DFT results

Compound	Symmetry	System	Functional	Result	lab value
SnGe2	P3m1	neutral missing Ge atom (next to 4 Ge), supercell of 24 atoms	GGA-PBE	mean outward shift of the defect site's first shell of neighbours -0.594 Å; largest shift of a host atom 2.105 Å	-
GaS	R-3m	sheet, 4 layers	HSE06@PBE	ionization potential 6.15 eV	GaS (P63/mmc): ionisation energy = 6.5 eV